- clean a-HfO2 slab, Cl atom (bonded to Hf of the surface) of reacted HfCl4 (split into Cl3Hf (on Hf and O) and Cl (on Hf)), coverage 0.84 per nm²: r2SCAN+rVV10 (remark: one small patch, and a learned potential made the glass; other products may be lower) adsorbate–surface Cl–Hf bond length 2.39 angstrom, height z (z = 0 at the top heavy atom of the adsorbate-free surface) 0.4 angstrom